According to r2SCAN, Y6N5F (C2/m) has a volume of 15 Å³/atom.
According to r2SCAN, CdIn<sub>3</sub>Ir<sub>2</sub>Sr<sub>4</sub> (Cm) has a volume of 29 Å³/atom.
According to SevenNet-l3i5 (machine-learned potential), F<sub>6</sub>GeLiRb (P312) has a volume of 16 Å³/atom.
According to r2SCAN, CuMg<sub>3</sub>O<sub>4</sub> (Pm-3m) has a volume of 9 Å³/atom.